DFT results

## Rb2TiF5 [P4/mmm]
r2SCAN+rVV10 results
remark: the magnetic order is undecided
net magnetic moment: 0.12 μB per atom

## CaHf2O5 [P212121], spin-paired calculation
hybrid DFT (HSE06) results
formation energy: -3.43 eV per atom

## Li3TeF [Pm-3m]
hybrid DFT (HSE06) results
volume: 14.7 Å³ per atom

## YAgGa6 [P4/mmm]
DFT (r2SCAN) results
volume: 19.1 Å³ per atom

## Na2PbNiO4 [C2/c]
r2SCAN+U results
density: 6.58 g/cm³
energy above competing phases: 16 meV/atom

## Na3CaFe2(PO4)3 [Cmcm]
r2SCAN+U results
shear modulus: 48 GPa
Young's modulus: 124 GPa

## InGaP2 [P-4m2], bands: hse06, direction: fastest, kelvin: 600, field: 100, length: 50
ensemble Monte Carlo (on r2SCAN's valleys corrected by HSE06) results
electron mobility along the field by Monte Carlo at 600 K: 1100 cm²/(V s)

## (010)-oriented Hf2TiPt3Zn3 surface [Cmcm]
DFT (PBEsol) results
surface energy: 1.84 J/m²

## Hg2SiTe4 [I-4], temperature: 600, bands: hse06, carriers: electrons, doping: 19
strained cells' levels (r2SCAN, without spin-orbit coupling) results
electrons' deformation potential: 3.6 eV

## GdFeO3 perovskite
r2SCAN+U results
density: 7.51 g/cm³
energy above competing phases: -17 meV/atom
experimental value: density 7.531 g/cm³ (single crystal, X-ray density, X-ray diffraction)

## NaLiTe [P4/nmm], (101) surface
r2SCAN+rVV10 results
surface energy: 0.28 J/m²

## Zn2AuInSn2Te8 [P-4], temperature: 600, bands: hse06, doping: 19
Boltzmann transport with scattering in proportion to the density of states (r2SCAN's bands fitted to HSE06's, with spin-orbit coupling) results
Seebeck coefficient with 10¹⁹ electrons per cm³ at 600 K, with scattering in proportion to the density of states: -294 μV/K
Seebeck coefficient with 10¹⁹ holes per cm³ at 600 K, with scattering in proportion to the density of states: 228 μV/K

## HfZr2TiO8 [P21]
r2SCAN+rVV10 results
density: 6.66 g/cm³
energy above competing phases: 34 meV/atom
cohesive energy: 7.54 eV/atom

## PbSnGeSe3 [P3m1]
r2SCAN+rVV10 results
density: 6.76 g/cm³
energy above competing phases: 58 meV/atom
cohesive energy: 3.53 eV/atom

## (0001)-oriented Mg2AgB2 surface [R-3m]
r2SCAN+rVV10 results
surface energy: 1.19 J/m²

## trirutile Cr2WO6
r2SCAN+U results
shear modulus: 115 GPa
Young's modulus: 296 GPa

## Na2SbAsSe4 [P1]
r2SCAN+rVV10 results
net magnetic moment: 0.00 μB per atom

## Y11Fe12C18 [I-43m]
DFT (r2SCAN) results
shear modulus: 93 GPa
Young's modulus: 232 GPa

## Be2GeSiN4 [P21]
DFT (r2SCAN) results
formation energy: -1.08 eV per atom

## Na4Ag3Al10Si4 [I4/mmm]
DFT (r2SCAN) results
shear modulus: 32 GPa
Young's modulus: 80 GPa

## KBa3Bi2In2O12 [R-3m]
DFT (r2SCAN) results
remark: the magnetic order is undecided
net magnetic moment: 0.05 μB per atom

## MgSnN2 [Pbam], wavelength: 470, thickness: 500, diameter: 20, bias: 1.2, gap: HSE06, bands: semilocal
AMSET (on r2SCAN's bands) results
mobility of electrons in the photodiode: 1295.8 cm²/(V s)
mobility of holes in the photodiode: 88.2 cm²/(V s)

## Li2Y2MgHfZr3N8 [P1]
DFT (r2SCAN) results
shear modulus: 92 GPa
Young's modulus: 228 GPa

## CaB2O4 [P63]
DFT (r2SCAN) results
shear modulus: 89 GPa
Young's modulus: 227 GPa